Computed values

Calculations on PdRu5Zr6 (Immm, #71) with WC yield a calculated E_gap of 0.0 eV.
With HSE06, we obtain for the (010) face of Al4Ni2Ru3Nb (Amm2, #38) (film thickness 8.4 Å) a calculated E_gap of 0.0 eV.
With PBEsol+DMFT, we obtain for Ga4CuCo5 (P4/mmm, #123) a calculated E_gap of 0.0 eV.
Calculations on AuSeO4 (I-4, #82) with LAK yield a calculated E_gap of 0.0 eV.
With HISS, we obtain for the (010) face of VTi3C2N2 (Cm, #8) (film thickness 4.5 Å) a calculated E_gap of 0.0 eV.
With HSE06, we obtain for the (11-20) surface of K6AsBi (P-6m2) (11.9 Å film) a calculated E_gap of 0.4 eV.
With HSE06, we obtain for the (110) face of Ni2CoB (Cmcm, #63) (film thickness 10.3 Å) a calculated E_gap of 0.0 eV.
With HSE06, we obtain for the (11-20) face of Pd2LaCaAs2 (P-3m1, #164) (film thickness 6.4 Å) a calculated E_gap of 0.0 eV.
With HSE06, we obtain for the (10-10) face of Al3NiNb2 (P6_3/mmc, #194) (film thickness 13.3 Å) a calculated E_gap of 0.0 eV.
Calculations on the (001) surface of Pd8GaGe2 (Immm) (17.4 Å film) with PBEsol yield a calculated E_gap of 0.0 eV.
With HSE06, we obtain for the (110) face of full-Heusler SnPd2Mn (film thickness 8.9 Å) a calculated E_gap of 0.0 eV.
Calculations on the (100) face of CdKAs (P4/nmm, #129) (film thickness 4.5 Å) with HSE06 yield a calculated E_gap of 0.9 eV.